Task: estimate the GGA-PBE result for In incorporated on the Sn sublattice (In<sub>Sn</sub>) in ordered Sn<sub>0.2</sub>Si<sub>0.8</sub>C [P3m1] (1-in-4 replacement) (remark: doubtful: it includes the strain energy of another functional's geometry).
Answer: substitutional energy 0.7 eV

Q: What does GGA-PBEsol give for a (11-20)-oriented surface of AlBN<sub>2</sub> [R3m] (film 8.5 angstroms in thickness)?
A: The ionization potential is 5.1 eV.

Q: What does r2SCAN+D3(BJ) give for Mg incorporated on the Sb sublattice (Mg<sub>Sb</sub>) in rhombohedral diantimony tritelluride [R-3m] (1-in-14 replacement) (remark: doubtful)?
A: The substitutional energy is -1.6 eV.

Q: What does RPBE give for Bi substituting for Ta in a sheet of TaMoSe4 (25% Bi)?
A: The workfunction is 5.2 eV.

Q: What does r²SCAN give for a (11-20)-oriented surface of NiAs-type PtSn (film 6.2 angstroms in thickness) (remark: doubtful: it includes the strain energy of another functional's geometry)?
A: The surface formation energy is 1.1 J m-2.

Q: What does GGA-PBE give for aluminum orthotantalate [Cmc2<sub>1</sub>] (remark: doubtful: it includes the strain energy of another functional's geometry)?
A: The heat of formation is -2.7 eV per atom.

Task: estimate the GGA-PBE result for the (111) surface of LiAu3 [Pm-3m] (9.2 Å film).
Answer: workfunction 4.6 eV

Task: estimate the EAM (force field) result for a (10-10)-oriented surface of PdNi [R-3m] (film 6.2 angstroms in thickness).
Answer: surface formation energy 1.7 J m-2

Q: What does HSE06+D3(BJ) give for Al2PAs [R3m]?
A: The computed band-gap energy is 2.1 eV.

Task: estimate the B3LYP result for a neutral Si vacancy defect (Vac<sub>Si</sub>) (site 3 of 5) in GeSi<sub>5</sub> [P3m1] (periodic cell with 24 atoms).
Answer: computed largest E<sub>g</sub> near the Fermi energy 1.863 eV and computed highest occupied to lowest unoccupied eigenvalue gap 1.863 eV

Q: What does GGA-PBE give for a neutral Si vacancy (next to 2 Si and 2 Sn) in Si2GeSn [Pmm2] (under +2% of biaxial strain in the (001) plane ({001} on the underlying tetragonal axes), 32-atom cell, from the pure elements) (remark: doubtful: it includes the strain energy of another functional's geometry)?
A: The formation energy E<sub>f</sub> is 1.7 eV.

Q: What does PBE+D3 give for a (110)-oriented surface of fcc copper (film 19.3 angstroms in thickness)?
A: The D(E) averaged from about 0.2 eV below to about 0.2 eV above E<sub>F</sub> is 0.318 states/eV per atom.